First-principles data

[r2SCAN] Y2CuAu in Fm-3m: density = 8.271 g/cm³, mean distance to the nearest neighbour = 3.057 Å, lattice constant a = 7.061 Å, mean distance from the Au site to its 8 nearest neighbours = 3.057 Å
[r2SCAN] Cu3ScS4 in Cmmm: density = 4.787 g/cm³, mean distance to the nearest neighbour = 2.450 Å, lattice constant a = 7.095 Å, lattice constant b = 9.891 Å, lattice constant c = 3.597 Å, mean distance from the Cu site to its 6 nearest neighbours = 2.494 Å
[r2SCAN] ordered BaSn0.5Ge0.5O3 in P21: density = 5.253 g/cm³, mean distance to the nearest neighbour = 1.995 Å, lattice constant a = 4.308 Å, lattice constant b = 13.62 Å, lattice constant c = 6.058 Å, β of the conventional cell = 90.34 °
[r2SCAN] ordered CsNaMg0.5Zn0.5O2 in C2: density = 4.656 g/cm³, mean distance to the nearest neighbour = 2.266 Å, lattice constant a = 6.540 Å, lattice constant b = 10.42 Å, lattice constant c = 5.564 Å, β of the conventional cell = 118.9 °
[r2SCAN] CsLiCdO2 in P3m1: density = 5.537 g/cm³, mean distance to the nearest neighbour = 2.342 Å, lattice constant a = 3.650 Å, lattice constant c = 7.389 Å, mean distance from the Cs site to its 9 nearest neighbours = 3.134 Å
[r2SCAN] MgZnCdGe3As6 in P1: density = 4.981 g/cm³, mean distance to the nearest neighbour = 2.474 Å, lattice constant a = 5.699 Å, lattice constant b = 7.186 Å, lattice constant c = 8.242 Å, mean distance from Zn to its 4 nearest neighbours = 2.454 Å
[r2SCAN] KNaLiAs in R3m: density = 2.126 g/cm³, mean distance to the nearest neighbour = 2.901 Å, lattice constant a = 4.713 Å, lattice constant c = 17.54 Å, mean distance from the As site to its 6 nearest neighbours = 2.813 Å
[PBEsol] BiSb5As3Se3 in Cm: density = 7.078 g/cm³, mean distance to the nearest neighbour = 2.883 Å, lattice constant a = 6.775 Å, lattice constant b = 12.63 Å, lattice constant c = 7.501 Å, β of the conventional cell = 110.7 °